Simulation summary

YTi2Co2 [I4/mmm], Fe substituting for Co, 1 in 10 / r2SCAN+rVV10 / average DOS within approximately ±0.4 eV of the Fermi level: 0.808 states/eV per atom